First-principles data

When GeNdPd2 (Pnma, #62) is calculated with r2SCAN, the intensity reflection coefficient at 450 nm is 45 %, the intensity reflection coefficient at 550 nm is 55 %, the intensity reflection coefficient at 633 nm is 56 % and the intensity reflection coefficient at 650 nm is 56 %.